According to r2SCAN molecular dynamics, one impact of a neutral 25 eV Ar atom on fluorinated (-111)-oriented surface of monoclinic-phase HfO2 with fluorine at 18.3 atoms per square nanometre (impact at θi = 75°, aimed 0.66 Å off F lying 1.8 Å above the top and 1.29 Å off F lying 1.0 Å above the top, slab held at 0 K, depths counted downward from the highest host atom, negative above it) (remark: one trajectory, not a mean) has a kinetic energy of the substrate at t = 1.2 fs of 0.00 eV, a kinetic energy of the substrate at t = 7.1 fs of 0.00 eV, a kinetic energy of the substrate at t = 13 fs of 0.00 eV, a kinetic energy of the substrate at t = 18.9 fs of 0.01 eV, a kinetic energy of the substrate at t = 24.9 fs of 0.02 eV and a kinetic energy of the substrate at t = 30.8 fs of 0.01 eV.